First-principles data

Crystal; Space group; Case; Functional; Remark; Result
SiGe; I4̄m2; (100) surface plane, H-capped slab of thickness 7.8 Å; GGA-PBE; -; electron affinity 3.45 eV
GeSb₂Se₂Te₂; -; phosphorus replacing tellurium (site 1 of 2) in a sheet, substitution level 1/8; rVV10; -; "lattice constant a 4.134 Å; height between the outermost atoms 11.04 Å; mean distance from the doped site to its 3 nearest neighbours 2.677 Å; change in area per atom -2.179 %"
scheelite-type zirconium germanate; -; (001) surface plane, 8.0 Å thin film; PBE0@PBE; -; ionization potential 9.20 eV
CsInSe₃; P2₁/c; (100) surface plane, 8.0 Å thin film; HSE06@PBE; -; computed band gap 2.75 eV
PbSnTe₂; P4/mmm; (110) surface plane, 19.4 Å thin film; HSE06@PBE; -; computed band gap 0.98 eV
InGa₂Al₂As₅; R3m; -; GGA-PBE; -; "computed widest gap near the Fermi level 0.368 eV; computed gap between filled and empty levels 0.368 eV"
orthorhombic perovskite magnesium metagermanate; -; (100) surface plane, 5.1 Å thin film; PBEsol+D3(BJ); -; ionization potential 6.07 eV
Ca2OsH6; Fm-3m; (111) surface, 16.5 Å film; PBE0@PBE; -; computed smallest direct gap 4.654 eV
SnSiGe₂; I4̄2d; neutral silicon-on-germanium antisite defect, biaxially strained by -3% in the (001) plane, cell of 32 atoms; GGA-PBE; -; "computed widest gap near the Fermi level 0.308 eV; computed gap between filled and empty levels 0.308 eV"
Cs₂GeCS; P6̄m2; -; GGA-PBEsol; without LO-TO splitting; top optical phonon 434 cm⁻¹
Al₂SeS; P6₃mc; -; PBE+D3; doubtful: it includes the strain energy of another functional's geometry; energy of formation -0.81 eV per atom
trirutile-type magnesium tantalate; -; -; r²SCAN; doubtful: it includes the strain energy of another functional's geometry; energy of formation -3.17 eV per atom
θ-Al2O3; C2/m; neutral Al vacancy (6-fold site), 30-atom cell, O-rich; MACE-MPA-0 (machine-learned potential); -; defect formation energy 4.66 eV
In₃AlGaN₂As₃; Cm; -; GGA-PBE; -; energy of formation -0.14 eV per atom
SrFe2As2; I4/mmm; (101) surface, 3.7 Å film; r²SCAN; doubtful; electron affinity 4.23 eV
Ga₂AlAsSb₂; P3m1; (112̄0) surface plane, 6.4 Å thin film; SCAN; -; ionization potential 5.04 eV